{"formula": "amorphous SiO2 with 4.1 OH per nm²", "case": "band of the rock of CH3 bonded to N (one mode per cell) at the reacting site after the step O-H* + (O)2Hf(NEtMe)2* → (O)3Hf(NEtMe)* + HNEtMe (earlier: Hf(NEtMe)4 binds at O-H and loses NEtMe as HNEtMe, then the grafted group loses NEtMe as HNEtMe to another O-H), 1.5 nm² cell", "xc": "r2SCAN+rVV10", "remark": "not checked against measurements; one small patch, and a learned potential made the glass; the product may have lower forms", "infrared intensity per cell for polarization perpendicular to the surface [km/mol]": 0.2}
{"formula": "Ta(CH3O)4(NH3) adsorbed on the N-terminated (10-11) surface of ε-TaN", "xc": "rev-vdW-DF2", "remark": "this method missed its lab check", "ΔE_form, energy zero set by solid Ta and CH4, H2O, NH3 and H2 gases [eV]": -3.47}